{"compound": "a-In–Ga–Zn–O with cation ratio In:Ga:Zn = 2:3:1", "system": "O atom (neighbours Ga at 1.91 Å (which has 3 O), Ga at 1.99 Å (5 O), Zn at 2.02 Å (4 O), In at 2.29 Å (5 O); 2.67 Å from the defect) at an O vacancy holding one H (charge -1; as H on metal; the missing O was bonded to 2 In, 1 Ga and 1 Zn; nearest metals In at 2.1 Å, Zn at 2.1 Å, Ga at 2.3 Å, In at 2.9 Å and Ga at 3.4 Å)", "method": "LAK on r²SCAN geometries", "remark": "such values missed their lab check; a learned potential made the glass; it may ionize in a larger cell; metals trap two of the electrons, and in HSE06 such forms are almost never as stable as charge +1", "C_Q(¹⁷O) [MHz]": -3.16, "electric-field-gradient (EFG) asymmetry η": 0.54}
{"compound": "La substitution for Hf at the (-111) twin boundary in m-HfO2", "system": "substituting for Hf 0.8 Å from the boundary plane, charge state -1, 1 solute per 1.32 nm²", "method": "DFT-r2SCAN", "remark": "not checked against measurements; no finite-size charge correction; the two grains differ in potential", "solute segregation energy, referenced to a substitutional site in bulk HfO2 (negative values favour segregation) [eV]": -1.08}
{"compound": "wurtzite aluminum nitride", "system": "Ti substitutional on Al paired with a Zn substitutional on Al, charge -1, spin 1/2, about Cs symmetry, nucleus: N with 3 Al at 1.87 Å and 1 Ti at 2.10 Å, 2.1 Å from the atom with the most spin", "method": "DD-PBE0 on HSE06 geometries", "¹⁴N Fermi contact hyperfine constant [MHz]": -3.03, "nitrogen-14 anisotropic hyperfine parameter (A∥ − a)/2 [MHz]": 1.16, "¹⁴N quadrupole coupling constant e²qQ/h [MHz]": 0.27, "atomic spin population (Voronoi partitioning) [electrons]": 0.028}
{"compound": "β-Si3N4(0001) surface terminated with 6.0 F and 6.0 NH per nm²", "system": "ligand transfer F* + GeCl4 → Cl* + GeFCl3, which hands Cl to a top Si atom (originally bonded to 3 N and 1 F), in-plane supercell area: 1.50 nm2", "method": "transition-state theory on r²SCAN+rVV10", "remark": "this method missed its lab check on barriers", "common logarithm of the reaction frequency per free site in s⁻¹ at 150 °C, gas supplied at 1 Torr": -24.7, "common logarithm of the reaction frequency per free site in s⁻¹ at 250 °C, gas supplied at 1 Torr": -19.8, "common logarithm of the reaction frequency per free site in s⁻¹ at 350 °C, gas supplied at 1 Torr": -16.4, "log10 of the surface reaction rate constant in s⁻¹ at 150 °C, from the adsorbed state": -17.8, "log10 of the surface reaction rate constant in s⁻¹ at 250 °C, from the adsorbed state": -12.1, "log10 of the surface reaction rate constant in s⁻¹ at 350 °C, from the adsorbed state": -8.3}
{"compound": "α-quartz silicon dioxide", "space_group": "P3_221, trigonal", "system": "Al substitutional on Si paired with Na at an interstitial site, charge +1, spin 1/2, about C1 symmetry, nucleus: Si with 4 O at 1.59 to 1.68 Å, 1.68 Å from the atom with the most spin", "method": "PBEsol on HSE06 geometries", "remark": "HSE06, which gave the structure, may spread the hole too far; the isotropic part lacks core polarization", "Si-29 contact hyperfine constant [MHz]": 19.2, "silicon-29 dipolar hyperfine coupling constant (A∥ − A_iso)/2 [MHz]": -0.47}
{"compound": "Mn_B in free-standing monolayer h-BN", "method": "r²SCAN+rVV10", "preferred charge state when the Fermi level lies at the middle of the band gap [e]": 0.00}
{"compound": "(100)-oriented Si slab with a 2×1 reconstruction and every dimer atom singly terminated by F", "system": "one impact of a neutral 25 eV Kr atom, θ_i = 0°, b = 1.31 Å from Si at −2.5 Å and 0.63 Å from Si at −3.9 Å relative to the top, T_slab = 0 K", "method": "PBEsol on r²SCAN geometries", "remark": "not checked against measurements; one trajectory, not a mean", "residual energy change of the relaxed slab with the Kr and everything it emitted, at rest, versus the pristine slab and the isolated projectile [eV]": 5.56}
{"compound": "the aqueous oxidation of the Si-C bond of Si(OH)F2-CH3 (a cluster model of a low-k organosilicate) by H2SO5", "system": "3 further explicit waters, etchant at 1 mol/L, its parts already together, multistep oxidation", "method": "PBE0-D3(BJ)/SMD//B3LYP-D4", "remark": "this method missed its lab check; the change with temperature is unreliable; B3LYP-D4 and ωB97M-V disagree, so the saddle may be misplaced", "log10 of the reaction rate per bond in 1/s from the Eyring equation at 80 °C with the preassociated etchant complex at 1 M": -6.9, "log10 of the reaction rate per bond in 1/s from the Eyring equation at 130 °C with the preassociated etchant complex at 1 M": -5.6}